First-principles data

When the reaction RuCpEt(CO)2 → Ru(C5H5)Et(CO)* + CO* (RuCpEt(CO)2 = dicarbonyl(cyclopentadienyl)(ethyl)ruthenium) at a full inhibitor layer of aniline (bound by aniline → C6H6N* + ½ H2; 5.4 per nm²), less one molecule per cell, on clean Cu(111) (A = 1.48 nm² per cell) is calculated with r2SCAN+rVV10 (remark: not checked against measurements; a lower path may exist; a surface atom is drawn up, over an unknown barrier; from a constrained structure, not a true saddle; the inhibitors move aside, over an unknown barrier), the ETS relative to the separated reactants is 2.93 eV, the barrier height measured from the adsorbed state is 3.50 eV and the increase in TS energy caused by the inhibitor, relative to the uninhibited surface, each at its best site is 3.65 eV.